Simulation summary

In3Al2BP3Sb3 (space group P31m) by MS2 (remark: doubtful: it includes the strain energy of another functional's geometry) -> alloy formation enthalpy from the P3m1 parent compounds InAlPSb and InBPSb -17.61 meV atom⁻¹
In$_{3}$AlB$_{2}$P$_{3}$Sb$_{3}$ (space group P31m, #157) by PBE (remark: doubtful: it includes the strain energy of another functional's geometry) -> alloy formation enthalpy from the P3m1 parent compounds InAlPSb and InBPSb -13.13 meV atom⁻¹